First-principles data

1. tetragonal K5AgO2Po (space group P4/mmm): HSE06 hybrid DFT bulk modulus 22 GPa